First-principles data

Q: What does r2SCAN with a full core hole give for an O atom (neighbours Zn at 1.97 Å (which has 4 O), In at 2.10 Å (6 O), In at 2.19 Å (4 O), In at 2.42 Å (7 O); 3.58 Å from the defect) at an O vacancy (charge 0; the missing O was bonded to 3 In and 1 Ga; nearest metals In at 1.9 Å, In at 2.1 Å, In at 2.3 Å, Ga at 2.9 Å and Zn at 3.3 Å) in a-InGaZnO (In:Ga:Zn = 3:1:2) (smeared by 1 eV, energy axis anchored to the peak position measured for ZnO) (remark: not checked against measurements; a learned potential made the glass)?
A: The O K-edge absorption cross section at the 1st of 4 peaks is 0.94 Mb, the O K-edge absorption cross section at the 2nd of 4 peaks is 0.84 Mb, the maximum cross-section of the 3rd of 4 peaks in the O K-edge absorption spectrum is 0.59 Mb and the oxygen K-edge X-ray absorption cross section at peak 4 of 4 is 0.38 Mb.

Q: What does DFT (r2SCAN) give for a pair made of yttrium incorporated on the hafnium sublattice and nitrogen incorporated on the oxygen sublattice in zircon-type hafnium silicate (charge 0, Cs symmetry, local vibrational mode: the only one, mainly a stretch of Si-N, in a phonon gap) (remark: its lab check passed, but had no case like this)?
A: The wave number within the harmonic approximation is 851 cm⁻¹, the ν̃_harm (¹⁴N → ¹⁵N at the defect's N) is 830 cm⁻¹ and the harmonic frequency with one ²⁸Si atom 1.75 Å from the defect's N replaced by ³⁰Si is 845 cm⁻¹.

Task: estimate the DD-PBE0 on HSE06 geometries result for a pair made of aluminum incorporated on the germanium sublattice and aluminum incorporated on the germanium sublattice in rutile germanium dioxide (P4_2/mnm) (defect charge 0, total spin 1, approximate point group Cs).
Answer: summed spin population Σρ(Al) -0.02 electrons, summed spin population Σρ(Ge) -0.03 electrons and summed spin population Σρ(O) 2.05 electrons

Task: estimate the HSE06 ΔSCF result for a Si atom (bonded to 3 O at 1.61 to 1.65 Å and 1 Si at 2.41 Å; 1.3 Å from the defect's centre; 3.6 Å into the amorphous SiO2 from the interface at the Si face (0001) of 4H-SiC) at an O vacancy (charge 0; 2.7 Å into the amorphous SiO2 from the interface at the Si face (0001) of 4H-SiC) in a stack of SiO2/4H-SiC structure with polar interfaces (remark: atoms' shifts narrowly missed their lab check; one small model of the interface; the frozen core made Si's shifts 12% too large in test molecules).
Answer: EB(Si 2p, with defect) − EB(Si 2p, same atom without defect) -0.61 eV

Task: estimate the r2SCAN ΔSCF result for an O atom (neighbours Ga at 1.80 Å (which has 4 O), Ga at 1.86 Å (5 O), In at 2.33 Å (6 O); 2.6 Å from the defect) at an O vacancy (charge 0; the missing O was bonded to 3 Ga; nearest metals Ga at 1.6 Å, Ga at 2.0 Å, Ga at 2.1 Å, In at 3.3 Å and Ga at 3.4 Å) in amorphous In-Ga-O with In:Ga = 1:2 (remark: not checked against measurements; a learned potential made the glass; includes a lasting rearrangement of the glass).
Answer: ΔBE(O 1s) relative to the O mean in the defect-free film -0.32 eV

Q: What does r2SCAN+rVV10 give for a single Y adatom on monolayer WS2 (remark: this method missed its lab check on metal adatoms)?
A: The E_ads (vs. isolated atom, negative = bound) is -1.966 eV.

Q: What does LAK with a full core hole on r2SCAN geometries give for an O atom (neighbours Zn at 1.93 Å (which has 4 O), Zn at 1.97 Å (4 O), Zn at 1.98 Å (4 O), In at 2.40 Å (5 O); 3.06 Å from the defect) at an O vacancy (charge 0; the missing O was bonded to 3 In and 1 Zn; nearest metals Zn at 1.7 Å, In at 2.0 Å, In at 2.2 Å, In at 2.8 Å and Zn at 3.0 Å) in a-InGaZnO (In:Ga:Zn = 5:1:3) (remark: such values missed their lab check; a learned potential made the glass; it may ionize in a larger cell)?
A: The shift in the O K-edge absorption threshold with respect to the same atom without the defect is -0.27 eV and the O K-edge absorption centroid shift relative to the same atom without the defect is -0.01 eV.

Q: What does DFT (r2SCAN) give for interstitial N paired with Ti substituting for Co in cobalt (Fm-3m) (3.92 Å pair in a 108-site cell, 1 host atom common to both first shells, N–Co coordination number 6)?
A: The relaxation volume change ΔV_rel on pairing is -0.1 Å3, the maximum host-atom displacement is 0.12 angstrom, the partial charge on titanium from Bader analysis is 1.32 e, the closest Ti-Co contact is 2.45 angstrom, the displacement of Ti from the ideal lattice site is 0.01 angstrom and the partial charge on nitrogen from Bader analysis is -1.21 e.

Task: estimate the r2SCAN on HSE06 geometries result for osmium incorporated on the titanium sublattice in rutile titanium dioxide (P4_2/mnm) (charge -1, spin 1/2, about C2h symmetry, nucleus: O with 2 Ti at 1.89 to 1.95 Å and 1 Os at 2.02 Å, 2.02 Å from the atom with the most spin, mean of 2 alike).
Answer: ¹⁷O quadrupole coupling constant -3.44 MHz and spin density integrated over the atom's Voronoi cell 0.051 electrons

Q: What does hybrid DFT (HSE06) give for an interstitial N2 molecule in amorphous Ga-Zn oxide (Ga:Zn = 1:1) (mean over sites beside voids) (remark: a learned potential made the glass; not checked against measurements; a lower hop is often missed; one hop doesn't show how mobile it is)?
A: The lowest single-hop diffusion barrier for N2 (q = 0) is 1.54 eV.

Task: estimate the RPBE//r2SCAN+rVV10 result for O-exchanged, initially bare ZrN(100) (1.2 N nm⁻² replaced) (A = 0.84 nm² per surface cell).
Answer: E_vac − EF 2.11 eV and change in surface work function compared with the surface before modification -0.01 eV

Q: What does r2SCAN on HSE06 geometries give for a pair made of strontium incorporated on the zirconium sublattice and chlorine incorporated on the oxygen sublattice in baddeleyite (zirconia) (q = -2, S = 1/2, 3-fold coordinated O site with a mean Zr–O distance of 2.09 Å, approximate C1 symmetry)?
A: The summed spin population Σρ(Cl) is 0.01 electrons, the summed spin population Σρ(O) is 0.28 electrons, the summed spin population Σρ(Sr) is 0.00 electrons and the summed spin population Σρ(Zr) is 0.71 electrons.

Q: What does LAK ΔSCF on r2SCAN geometries give for the nearest metal to an H on metal at an O vacancy holding one H (charge +1) in amorphous InGaZnO4 (cooled at 3 K/ps) (remark: not checked against measurements; a learned potential made the glass; without the cell's charged background, about 0.2 eV higher per unit of positive charge; some sites include a lasting rearrangement of the glass)?
A: The mean Ga 2p core-level binding-energy shift over 10 Ga sites (relative to the Ga mean in the defect-free film) is 0.23 eV, the minimum Ga 2p core-level binding-energy shift over 10 Ga sites (relative to the Ga mean in the defect-free film) is -0.09 eV and the Ga 2p core-level binding energy shift relative to the Ga average in the defect-free film (maximum over 10 sites where the atom is Ga) is 0.61 eV.

Task: estimate the r2SCAN with semicore states result for an In atom (bonded to 5 O at 2.00 to 2.29 Å) in amorphous In-Zn-O with In:Zn = 5:1 (defect-free, melt-quenched sample 5) (remark: such values missed their lab check, which had only other elements; a learned potential made the glass).
Answer: ¹¹⁵In quadrupolar coupling constant C_Q -333 MHz

Task: estimate the optB88-vdW//rev-vdW-DF2 result for the reaction NH3* → NH2* + H* on Mo(110) precovered with 1.7 acac per nm² (1.75 nm² cell, acac: acetylacetonate) (remark: the same calculation in rev-vdW-DF2 missed its lab check on clean surfaces' barriers; the search may have missed a lower arrangement of the layer; any barrier to entering the layer is left out).
Answer: transition-state energy referenced to the vapour-phase reactant -0.10 eV

Q: What does ωB97X-D3(BJ) give for the transition state of the gas-phase oxidative addition Rh(hfac)(CO) + HCl → RhH(hfac)Cl(CO) (singlet path, step 2 of 2; hfac: hexafluoroacetylacetonate)?
A: The absolute value of the imaginary frequency is 462 cm⁻¹ and the sum of Hirshfeld atomic charges Σq over the fragment from reactant 1 is 0.05 e.

Q: What does RPBE//rev-vdW-DF2 give for Rh(acac)3 adsorbed on Rh(211) precovered with 1.1 acac per nm² (1.78 nm² cell, acac: acetylacetonate) (remark: the same calculation in rev-vdW-DF2 missed its lab check on clean surfaces)?
A: The binding energy to the surface (negative if bound) is 0.76 eV and the change in adsorption energy relative to the clean surface (positive = weaker binding) is 0.73 eV.

Q: What does DFT (r2SCAN) give for interstitial N paired with W substituting for Ru in ruthenium (P6_3/mmc) (96-atom host supercell) (remark: not checked against measurements; only an order of magnitude, with no vibrational entropy)?
A: The common logarithm of the equilibrium pair formation constant at 100 °C (pairs over the product of unbound solutes, each normalised per host atom, at infinite dilution) is 5.3 and the common logarithm of the equilibrium pair formation constant at 400 °C (pairs over the product of unbound solutes, each normalised per host atom, at infinite dilution) is 3.3.

Task: estimate the rev-vdW-DF2 result for Si at a subsurface interstitial site of the Al/Ru-terminated RuAl(110) surface (1.3 silicon atoms per nm², in the most stable of the sites lying 2.15 to 4.3 Å under the surface) (remark: metastable, as a structure with a displaced host atom lies over 1 eV lower).
Answer: lowest of the three vibrational frequencies of Si (host atoms fixed) 252 cm⁻¹, wavenumber ν̃ of the second highest of three localised silicon vibrations in a static lattice 416 cm⁻¹ and highest of the three vibrational frequencies of Si (host atoms fixed) 552 cm⁻¹

Q: What does r2SCAN with half a core hole give for an O atom (neighbours Ga at 1.85 Å (which has 5 O), Ga at 2.05 Å (5 O), In at 2.18 Å (6 O), In at 2.29 Å (7 O)) in amorphous In-Ga-O with In:Ga = 2:1 (sample 4, generated by quenching, no defect introduced, smeared by 1 eV, energy axis anchored to the peak position measured for ZnO) (remark: not checked against measurements; a learned potential made the glass)?
A: The O K-edge absorption cross section at the 1st of 3 peaks is 0.84 Mb, the O K-edge absorption cross section at the 2nd of 3 peaks is 1.18 Mb and the maximum cross-section of the 3rd of 3 peaks in the O K-edge absorption spectrum is 1.15 Mb.

Q: What does r2SCAN with half a core hole give for an O atom (of a hydroxyl; neighbours Ga at 1.87 Å (which has 4 O), Ga at 1.98 Å (5 O); H at 0.983 Å; 0.98 Å from the defect) at interstitial H (charge +1; as a hydroxyl; nearest metals Ga at 2.4 Å, Ga at 2.5 Å, Ga at 2.8 Å, Ga at 3.0 Å and Ga at 3.1 Å) in amorphous-phase Ga2O3 (smeared by 1 eV, energy axis anchored to the peak position measured for ZnO) (remark: not checked against measurements; a learned potential made the glass; includes a lasting rearrangement of the glass)?
A: The O K-edge absorption cross section at the 1st of 4 peaks is 0.63 Mb, the O K-edge absorption cross section at the 2nd of 4 peaks is 1.12 Mb, the maximum cross-section of the 3rd of 4 peaks in the O K-edge absorption spectrum is 1.76 Mb and the oxygen K-edge X-ray absorption cross section at peak 4 of 4 is 0.49 Mb.

Task: estimate the rev-vdW-DF2//r2SCAN+rVV10 result for the reaction SiH(NMe2)3 → SiH(NMe2)2* + NMe2* (dissociative adsorption) on bare Ge(100)-p(2×2), buckled-dimer reconstruction (lateral cell area of 1.28 nm²) (remark: not checked against measurements).
Answer: E_ads before reaction (negative = bound) -1.24 eV, E_rxn (product vs. separated reactants) -0.95 eV and energy of the product at the best site found, relative to the separated reactants -1.15 eV

Q: What does ωB97M-V//r2SCAN+rVV10 give for the ligand transfer F* + SnCl4 → Cl* + SnFCl3, which hands Cl to a top Al atom (originally bonded to 3 O and 3 F) on fluorinated alpha-Al2O3(0001), 15.3 F/nm² (A = 1.37 nm² per surface cell) (remark: not checked against measurements; a surface atom is also pulled from its site; the product has a lower form)?
A: The reaction energy at infinite separation of both reactants and products is 3.10 eV and the desorption energy (E_des) of the gas-phase product is 1.01 eV.

Q: What does r2SCAN+rVV10 give for the reaction O-AlEt2* + H2O → O-AlEt(OH)* + C2H6 (co-reactant's ligand exchange; following O-H* + AlEt3 → O-AlEt2* + C2H6; the grafted Al is bonded to one O and one OH of the surface) on a-Ta2O5 with 4.7 OH/nm² (lateral cell area of 1.27 nm²) (remark: one patch of a glass that a learned potential made)?
A: The zero-point correction to Ea from the adsorbed state is -0.10 eV, the ZPE(TS) − ZPE(separated reactants) is 0.02 eV, the change in the pre-reaction adsorption energy on including ZPE is 0.12 eV and the ΔZPE of reaction (separated reactants → separated products) is 0.07 eV.